Simulation summary

Sn$_2$Al$_2$Ca$_2$O$_9$ in Pbcn, Li substituting for Ca, at the allowed chemical potentials that minimize its formation energy; r2SCAN with HSE06 band edges (remark: further charges may be stable); formation energy with the Fermi level at midgap: 1.38 eV